triclinic Mg4Ge2SnSiN8 (space group P1) by PBE0@PBE => calculated band gap 4.53 eV
MgZn3O4 (space group Amm2) by PBE (remark: doubtful: it includes the strain energy of another functional's geometry) => formation energy -1.70 eV/atom
chalcopyrite-type LiPN2 by PBE => lattice constant a 4.555 Å, lattice constant c 7.305 Å, density 2.889 g/cm³, mean distance to the nearest neighbour 1.762 Å, shortest distance between two atoms 1.649 Å; vs experimental value: a = 4.566, c = 7.145 Å (tetragonal)
MnP-type nickel monogermanide, (010) face, 3.5 Å film by RPBE => work function 4.65 eV
trigonal Sn2PbSeTe2 (space group P3m1) by rSCAN => calculated band gap 0.27 eV
monoclinic Sn4Se3S5 (space group Cm) by PBE+D3(BJ) => volume 23.7 Å³/atom
Pt10GaAlP2 (space group Pmmm), neutral P vacancy, 28-atom cell by PBEsol => mean outward shift of the defect site's first shell of neighbours -0.043 Å, largest shift of a host atom 0.081 Å
hexagonal manganese diboride (space group P6/mmm), (11-20) face, 6.0 Å film by PBE (remark: not the ground state) => net magnetic moment 0.66 μB/atom